Simulation summary

We ran r²SCAN on the 96 O atoms in amorphous InGaZnO4 generated with a cooling rate of 3 K/ps (melt-quench model no. 4, without defects) (remark: not checked against measurements; a learned potential made the glass) and found that its initial-state O 1s BE shift vs. the overall O mean, averaged over the 4 atoms with 2 In and 1 Zn nearest neighbors is -0.40 eV, its initial-state O 1s BE shift vs. the overall O mean, averaged over the 4 atoms with 2 In and 2 Zn nearest neighbors is -0.03 eV, its initial-state ΔBE(O 1s), avg. of the 3 atoms bonded to 3 In vs. avg. of all O is -0.63 eV, its initial-state O 1s BE shift vs. the overall O mean, averaged over the 4 atoms with 3 In and 1 Ga nearest neighbors is 0.31 eV, its initial-state O 1s BE shift vs. the overall O mean, averaged over the 5 atoms with 3 In and 1 Zn nearest neighbors is 0.07 eV and its initial-state O 1s BE shift vs. the overall O mean, averaged over the 4 atoms with 1 In and 2 Ga nearest neighbors is -0.16 eV.